DFT results

amorphous Al2O3 with 7.2 OH per nm², reaction O-H* + MoCl5 → O-MoCl4* + HCl at a full inhibitor layer of (dimethylamino)trimethylsilane (bound by SiMe3(NMe2) + H* → SiC3H9* + C2H7N; 2.7 per nm²), 1.11 nm² cell
functional: r²SCAN+rVV10
remark: one patch of a glass that a learned potential made; the slab has a lower form
H–Cl distance between the reacting atoms in the transition state: 1.43 Å
Mo–O distance between the reacting atoms in the transition state: 1.82 Å
O–H distance between the reacting atoms in the transition state: 1.37 Å
Mo–Cl distance between the reacting atoms in the transition state: 2.66 Å

amorphous SiO2 with 4.1×10¹⁴ OH/cm², reaction O-H* + HfCl4 → O-HfCl3* + HCl at a full inhibitor layer of (3-aminopropyl)triethoxysilane (bound by APTES + H* → SiC7H18NO2* + C2H6O; 1.4 per nm²), less one molecule per cell,, 1.45 nm² cell
functional: r²SCAN+rVV10
remark: one patch of a glass that a learned potential made; the slab has a lower form
H–Cl distance between the reacting atoms in the transition state: 1.36 Å
Hf–O distance between the reacting atoms in the transition state: 2.06 Å
O–H distance between the reacting atoms in the transition state: 1.61 Å
Hf–Cl distance between the reacting atoms in the transition state: 2.88 Å